DFT results

We ran PBEsol on Ga(Zn) (next to 6 Ag and 2 Au) in AuAg5Zn6 (Cmmm) (on 1 of 18 sublattice sites) and found that its substitution energy is 0.14 eV.